AgRhGeS₄ [Imma, No. 74] by PBEsol => E_form -0.46 eV/atom
Ca₃Au₂Cd₂Sb₄ [P3̄m1, No. 164] by r²SCAN => volume 27.2 Å3/atom
Ba₃HfZr₂P₆ [C2/m, No. 12] by HISS => volume 24.7 Å3/atom
CTe₂ [Cmce, No. 64], at p = 0.5 GPa by rVV10 => shear modulus (VRH average) 5.28 GPa, Young's modulus (Voigt–Reuss–Hill average) 13.94 GPa, isotropic Poisson ratio (VRH) 0.321
NiSeTe [P2₁3, No. 198] by LDA => E_form -0.29 eV/atom
1T-TiSe₂, uniaxial strain ε = +0.75% along [11̄00] by rev-vdW-DF2 => average DOS within approximately ±0.2 eV of the Fermi level 0.335 states/eV per atom, ⟨vF⟩ 3.683 10⁵ m/s, total energy per atom referenced to zero strain 0.290 meV atom⁻¹, uniaxial stress (tension positive) 0.749 GPa
Ti2MoAl [P4/mmm] by PBEsol => computed band gap 0.00 eV
Ti₂ZrSe₄Te₂ [P3̄m1, No. 164], in the Hf₂ZrSe₄Te₂ lattice by r²SCAN => average DOS within approximately ±0.2 eV of the Fermi level 0.276 states/eV per atom